Simulation summary

At the PBEsol level, GaInN2 (C2/m) shows a density of 7.974 g/cm³, a nearest-neighbor distance averaged over all atoms of 2.172 Å, a lattice parameter a of 10.42 Å, a b of 3.141 Å, a cell length c of 5.492 Å and an angle between the a and c axes of the conventional cell of 100.1 deg.
At the PBE level, ScIn2AlN4 (Fmmm) shows a density of 6.406 g/cm³, a nearest-neighbor distance averaged over all atoms of 2.188 Å, a lattice parameter a of 6.334 Å, a b of 9.066 Å and a cell length c of 12.91 Å.
According to PBE, TaNb2MoCo8 (P-4m2) has a density of 10.31 g/cm³, a nearest-neighbor distance averaged over all atoms of 2.487 Å, a lattice parameter a of 4.740 Å, a cell length c of 6.693 Å and an average Ta-site bond length (16 nearest neighbors) of 2.820 Å.
At the PBE level, Zr3GeO8 (C2/m) shows a density of 5.365 g/cm³, a nearest-neighbor distance averaged over all atoms of 2.004 Å, a lattice parameter a of 9.528 Å, a b of 6.395 Å, a cell length c of 4.819 Å and an angle between the a and c axes of the conventional cell of 90.18 deg.
At the PBE level, K4GeCS6 (P-62m) shows a density of 2.045 g/cm³, a nearest-neighbor distance averaged over all atoms of 2.371 Å, a lattice parameter a of 6.941 Å, a cell length c of 8.437 Å and an average distance from the K site to its first coordination shell of 3.256 Å.
At the PBEsol level, fluorite-type tin dioxide shows a density of 7.581 g/cm³. Experimentally, SnO2 (cassiterite, P42/mnm) has a density of 6.99 g/cm³ (gem-quality mineral).
According to r2SCAN, A15 triniobium aluminide (+0.5% biaxial strain parallel to (110)) has a density of 7.310 g/cm³, a nearest-neighbor distance averaged over all atoms of 2.650 Å, a minimum first-shell distance around Nb of 2.565 Å, a first-shell Nb bond distance (max.) of 3.221 Å and a perpendicular strain ε⊥ along the (110) normal of -1.064 %. Measurements on unstrained Nb3Al (Pm-3n) find a density of 7.272 g/cm³ (X-ray).
According to PBE+D3(BJ), ReSTe (P63mc) has a density of 9.728 g/cm³, a nearest-neighbor distance averaged over all atoms of 2.496 Å, a lattice parameter a of 3.228 Å, a cell length c of 13.08 Å and an average Re-site bond length (6 nearest neighbors) of 2.567 Å.
At the PBEsol level, Ga2Al2SbAs3 (Amm2) shows a density of 4.624 g/cm³, a nearest-neighbor distance averaged over all atoms of 2.479 Å, a lattice parameter a of 4.092 Å, a b of 8.192 Å, a cell length c of 11.57 Å and an average Sb-site bond length (4 nearest neighbors) of 2.589 Å.
According to PBE+D3(BJ), TlInTe3 (R3m) has a density of 7.720 g/cm³, a nearest-neighbor distance averaged over all atoms of 2.996 Å, a lattice parameter a of 4.351 Å, a cell length c of 27.63 Å and an average distance from the Te site to its first coordination shell of 3.062 Å.
At the PBEsol level, RbIn3Se2 (P6/mmm) shows a density of 5.793 g/cm³, a nearest-neighbor distance averaged over all atoms of 3.125 Å, a cell length c of 4.759 Å and an average In-site bond length (2 nearest neighbors) of 3.011 Å.
At the PBE+D3(BJ) level, BiIn3SeTe5 (Cm) shows a density of 7.039 g/cm³, a nearest-neighbor distance averaged over all atoms of 2.921 Å, a lattice parameter a of 17.90 Å, a b of 4.328 Å, a cell length c of 7.756 Å and an angle between the a and c axes of the conventional cell of 93.88 deg.